We ran r²SCAN+rVV10 on Nb2Ag (space group Fmmm, orthorhombic) and found that its calculated E_gap is 0.00 eV. When CSe2 (space group Pbcn, orthorhombic) is calculated with DFT (LDA), the calculated E_gap is 1.47 eV. We ran DFT-HSE06 on WOBr2I2 (space group P-1, triclinic) and found that its calculated E_gap is 0.33 eV. We ran BLYP on Ti2TaMoNi2 (space group P4mm) and found that its calculated E_gap is 0.00 eV. We ran M06-SX on Ba2Au4Sn2SeS5Te2 (space group P1, triclinic) and found that its calculated E_gap is 1.57 eV. When CdCu2I4 (space group I-42m, tetragonal) is calculated with DD-PBE0, the calculated E_gap is 2.73 eV. We ran DFT-r2SCAN on Y2ScAlO6 (space group R-3, rhombohedral) and found that its calculated E_gap is 4.99 eV. We ran r²SCAN0 on BaSrSnO4 (space group Cmc21, orthorhombic) and found that its calculated E_gap is 5.62 eV. When Fe2P2O7 (space group C2/m, monoclinic) (uniaxial [010] strain of +1%) is calculated with TPSS (remark: doubtful: this method may have relaxed the cell to another structure than the given one), the calculated E_gap is 0.48 eV. We ran HSE06+D3 on InNbF8 (space group Amm2) and found that its calculated E_gap is 6.04 eV. When CeZnIn (space group P63/mmc, hexagonal) is calculated with DFT-HSE06, the calculated E_gap is 0.00 eV. When Cd2HgSnTe4 (space group P1, triclinic) is calculated with DFT-HSE06, the calculated E_gap is 0.90 eV.